DFT results

Within DFT-r2SCAN, cubic Ti-Mo-Re compound TiMoRe₂ [Fm3̄m, No. 225] is found to have a formation energy of -0.3 eV/atom.